DFT results

a-InZnO (In:Zn = 1:3), Zn atom (bonded to 5 O; 3.90 Å from the defect) at an O vacancy (charge 0; the missing O was bonded to 1 In and 3 Zn; nearest metals Zn at 1.6 Å, Zn at 1.8 Å, In at 1.9 Å, Zn at 3.1 Å and Zn at 3.2 Å)
functional: DFT-r2SCAN
remark: not checked against measurements; a learned potential made the glass; it may ionize in a larger cell; with the core hole its sign may differ
initial-state Zn 1s binding-energy shift (relative to its element's mean in the defect-free film): 0.01 eV
initial-state Zn 1s binding-energy shift (relative to the same atom without the defect): -0.07 eV

amorphous InGaZnO₄ quenched at 270 K/ps, Zn atom (bonded to 3 O; to 4 O without the defect; 2.53 Å from the defect) at an O vacancy holding two H (charge +2; as one H on metal and a hydroxyl; the missing O was bonded to 3 Zn; nearest metals Zn at 1.8 Å, Zn at 2.2 Å, Zn at 2.5 Å, Zn at 3.2 Å and In at 3.7 Å)
functional: DFT-r2SCAN
remark: not checked against measurements; a learned potential made the glass; without the cell's charged background, about 0.2 eV higher per unit of positive charge; with the core hole its sign may differ
initial-state Zn 1s binding-energy shift (relative to its element's mean in the defect-free film): 0.86 eV
initial-state Zn 1s binding-energy shift (relative to the same atom without the defect): 0.97 eV

amorphous In-Ga-Zn oxide (In:Ga:Zn = 1:1:4), Zn atom (bonded to 4 O; 3.37 Å from the defect) at an O vacancy holding two H (charge 0; as two H on metals; the missing O was bonded to 4 Zn; nearest metals Zn at 1.9 Å, Zn at 2.0 Å, Zn at 2.1 Å, Zn at 2.1 Å and Zn at 3.7 Å)
functional: DFT-r2SCAN
remark: not checked against measurements; a learned potential made the glass; includes a lasting rearrangement of the glass; with the core hole its sign may differ
initial-state Zn 1s binding-energy shift (relative to its element's mean in the defect-free film): -0.10 eV
initial-state Zn 1s binding-energy shift (relative to the same atom without the defect): -0.02 eV

a-InGaZnO (In:Ga:Zn = 1:3:6), Zn atom (bonded to 4 O; 3.70 Å from the defect) at interstitial H (charge -1; as a hydroxyl; nearest metals Zn at 2.4 Å, Zn at 2.5 Å, Zn at 2.6 Å, Ga at 2.6 Å and Zn at 3.0 Å)
functional: DFT-r2SCAN
remark: not checked against measurements; a learned potential made the glass; metals trap two of the electrons, and in HSE06 such forms are almost never as stable as charge +1; includes a lasting rearrangement of the glass; without the cell's charged background, about 0.2 eV higher per unit of positive charge; with the core hole its sign may differ
initial-state Zn 1s binding-energy shift (relative to its element's mean in the defect-free film): -0.26 eV
initial-state Zn 1s binding-energy shift (relative to the same atom without the defect): -0.16 eV

amorphous In-Ga-Zn oxide (In:Ga:Zn = 5:1:3), Zn atom (bonded to 5 O; 3.13 Å from the defect) at interstitial H (charge -1; as H on metal; nearest metals Zn at 1.7 Å, In at 1.9 Å, In at 2.9 Å, Zn at 3.1 Å and In at 3.5 Å)
functional: DFT-r2SCAN
remark: not checked against measurements; a learned potential made the glass; usually not the lowest form at this charge; includes a lasting rearrangement of the glass; without the cell's charged background, about 0.2 eV higher per unit of positive charge; with the core hole its sign may differ
initial-state Zn 1s binding-energy shift (relative to its element's mean in the defect-free film): -0.22 eV
initial-state Zn 1s binding-energy shift (relative to the same atom without the defect): 0.34 eV

a-InGaZnO (In:Ga:Zn = 3:1:2), Zn atom (bonded to 4 O; 2.90 Å from the defect) at interstitial H (charge -1; as a hydroxyl; nearest metals Zn at 2.3 Å, Zn at 2.5 Å, In at 2.8 Å, In at 2.8 Å and Zn at 2.9 Å)
functional: DFT-r2SCAN
remark: not checked against measurements; a learned potential made the glass; it may ionize in a larger cell; metals trap two of the electrons, and in HSE06 such forms are almost never as stable as charge +1; without the cell's charged background, about 0.2 eV higher per unit of positive charge; with the core hole its sign may differ
initial-state Zn 1s binding-energy shift (relative to its element's mean in the defect-free film): -0.06 eV
initial-state Zn 1s binding-energy shift (relative to the same atom without the defect): 0.10 eV